First-principles data

Task: estimate the r2SCAN result for an O dangling bond (backed by one Si) with added F near the interface of SiO2 on Si(001) (model 2) (3.8 Å into the amorphous SiO2 from interface 2) (remark: one site in one model; its depth differs with its charge; the site was built around H, so may be tight; a lower structure may be missing; the passivant doesn't stay bonded at the defect; the defect moves or rebonds away from this site; not checked against measurements).
Answer: detachment energy of fluorine as a free atom, with the charge state staying at -1 3.03 eV, fluorine binding energy referenced to the free atom for a Fermi level at the silicon valence band edge (positive when bound) 3.03 eV, F binding energy with respect to the isolated atom, Fermi energy at the centre of the Si band gap (positive if binding is favourable) 3.03 eV and F binding energy with respect to the isolated atom, Fermi energy at the conduction-band edge of Si (positive if binding is favourable) 3.03 eV